DFT results

Compound; Space group; Case; Method; Remark; γ_surf [J/m2]
LaAs2; P21/c; (010) surface, 3.4 Å film; GGA-PBEsol; -; 0.83
V2NbTa2C5; I4/mmm; (110) surface, 8.7 Å film; r²SCAN; -; 1.40
intermetallic ZrRhCuIn; F-43m, No. 216; (1 1 0) slab, 6.8 Å film; PET-OMAD-S (machine-learned potential); -; 1.51
Ta2Ge (tantalum germanide); I4/mcm, No. 140; (1 0 1) slab, 8.0 Å film; HSE06; doubtful: it includes the strain energy of another functional's geometry; 2.30
Nb2CuSi2; Immm; (100) surface, 12.8 Å film; GGA-PBEsol; -; 2.60
Nb2Al3; C2/m; (100) surface, 6.9 Å film; PET-OMat-S (machine-learned potential); -; 1.67
intermetallic CaPtAl; Pbcm, No. 57; (0 1 0) slab, 15.1 Å film; rev-vdW-DF2; doubtful: it includes the strain energy of another functional's geometry; 1.43
Y5ZrN6 (yttrium zirconium nitride); C2/m, No. 12; (0 1 0) slab, 5.1 Å film; SevenNet-0 (machine-learned potential); -; 1.91
ScNbSi; P4/nmm; (100) surface, 9.6 Å film; BLYP; doubtful: it includes the strain energy of another functional's geometry; 1.63
intermetallic Ir3PtGa4; P4/mmm, No. 123; (1 1 0) slab, 8.2 Å film; MACE-MPA-0 (machine-learned potential); -; 1.18
intermetallic RhPt3Pd3; R-3, No. 148; (10-11) slab, 11.4 Å film; GGA-PBEsol; -; 2.47
intermetallic ZrRuAl; P-62m, No. 189; (10-10) slab, 14.7 Å film; MS-B86bl; doubtful: it includes the strain energy of another functional's geometry; 1.88
YNi4Sb2 (yttrium nickel antimonide); P4_2/mnm, No. 136; (1 0 0) slab, 11.1 Å film; r²SCAN; doubtful: the cells may differ in a second way, such as a distortion that only some of them made, so their differences needn't come from the stated change; 1.19
intermetallic TiVCrMn; P4mm, No. 99; (1 1 0) slab, 4.1 Å film; HSE12s; doubtful: it includes the strain energy of another functional's geometry; 2.99
SrAgCu2Sb2 (strontium silver copper antimonide); P-3m1, No. 164; (10-10) slab, 11.4 Å film; SOGGA; doubtful: it includes the strain energy of another functional's geometry; 0.92
KCd2F5 (potassium cadmium fluoride); Immm, No. 71; (1 0 0) slab, 8.7 Å film; r2SCAN+D3(BJ)-ATM; -; 0.72